DFT results

compound, system, functional, largest bromine–germanium–carbon bond angle [deg]
gaseous GeMeBr3⁻, "doublet, anion of: tribromo(methyl)germane", ωB97X-D3(BJ), 100